r2SCAN+rVV10 gives the (01-12) surface of GeSiO4 (#152) a depth of the conduction band minimum below the vacuum level in semilocal DFT of 3.25 eV and a semilocal ionization energy of 8.50 eV. r2SCAN+rVV10, with faces that a learned potential relaxed and DFT didn't gives GaZn3NaSe5 (#198) an E_form of a 5 nm particle from MLFF-relaxed slabs not re-relaxed in DFT of -0.781 eV per atom. r2SCAN+U predicts that MnO5P (#62) has a bulk modulus B0 of 92 GPa. BEEF-vdW, on RPBE's structures gives the (0001) surface of Ti4PdTe8 (#164) (slab: large) a BEEF-vdW chlorine adsorption energy E_ads of -0.11 eV. r²SCAN predicts that HgPt8 (#164) has a mass density of 20.64 g/cc, a cohesive energy of the solid of 5.10 eV per atom and a DOS at EF of 1.413 per eV per atom. r2SCAN+U gives the (01-12) surface of CoAl3O6 (R3) (no spin) an E_surf of 1.93 J m-2. HSE gives Sc2P3N7 (P-421m) a calculated E_gap of 4.19 eV. r²SCAN gives L10 IrMn (#123) an RMS Fermi velocity vF,rms of 5.43 10⁵ m/s, an ωp (E ∥ a) of 5.55 eV, an ωp,b of 5.55 eV and a Drude plasma frequency for E ∥ c of 4.18 eV. HSE predicts that NaF2 (Pnnm) (remark: the magnetic order is undecided) has a total magnetic moment per atom of 0.33 Bohr magnetons per atom. r²SCAN gives the (001) surface of Hf3C2 (#70) a work function Φ of 3.27 eV. HSE gives Y7Cu16GaO32 (P2) a largest site-resolved magnetic moment of 0.71 Bohr magnetons, a volume magnetization μ0M of 0.00 T and a lowest energy among non-FM spin configurations, referenced to FM of -2.1 meV per magnetic atom. r2SCAN+rVV10 predicts that TiCd14Se16 (#113) has a rigidity modulus of 13 GPa and a Young's modulus of elasticity of 37 GPa. r2SCAN+D4 predicts that GaSi4Te (R3m) has a mass density of 3.69 g/cc and a decomposition energy ΔEd (compound minus competing phases) of 24 meV/atom. r²SCAN predicts that CoHfSi (#62) has an atomic volume of 14.3 Å³/atom. r²SCAN gives the (310) surface of PdCu3N (Pm-3m) a work function Φ of 4.73 eV. r2SCAN+rVV10 gives the (010) surface of Ba2O (Ibam) an E_surf of 0.22 J m-2. RPBE gives the (01-12) surface of ScSe (#160) an adsorption energy of atomic nitrogen at the GGA-RPBE level of -1.31 eV. r2SCAN+rVV10 predicts that the (10-1) surface of Ca2Cs7H11 (#12) has an IP of 3.78 eV. r2SCAN+rVV10 gives MoW2Te4 (#2) a total magnetic moment per atom of 0.00 Bohr magnetons per atom. r²SCAN gives H at an interstitial site in Nb12Sc6C17 (#162) a H binding energy (one added atom) of 1.40 eV, a relaxation volume Ω_rel of an interstitial hydrogen atom of -1.4 Å^3 and a difference in total cell magnetic moment (with minus without one interstitial H atom) of -0.75 Bohr magnetons. r2SCAN+rVV10 gives KY(C2O4)2·4H2O (I41/a) an atomic volume of 10.9 Å³/atom. r²SCAN gives the (001) surface of mullite-type Fe4Bi2O9 an E_surf of 0.96 J m-2. r²SCAN gives Pb2AuPd5 (#123) a mass density of 13.71 g/cc, a decomposition energy ΔEd (compound minus competing phases) of 28 meV/atom, a cohesive energy of the solid of 3.94 eV per atom and a DOS at EF of 0.45 per eV per atom. r2SCAN+rVV10 gives AgY3Na2Te6 (#12) a mass density of 5.43 g/cc, a decomposition energy ΔEd (compound minus competing phases) of 28 meV/atom and a cohesive energy of the solid of 4.18 eV per atom.